DFT results

Within r2SCAN meta-GGA, an O vacancy with 2 neighboring O replaced by 2 N, near the a-HfO2/a-In2O3 interface (2.4 Å into the a-In2O3 from interface 1) (remark: one site in one model; the glass itself may hold the carrier; a nearby site is lower; a lower state of another sort isn't counted; the same calculation in HSE06 missed its lab check) is found to have a transition level above valence band of amorphous In2O3 (+4/+3) of 0.03 eV and a transition level above valence band of amorphous In2O3 (+3/+2) of 0.63 eV.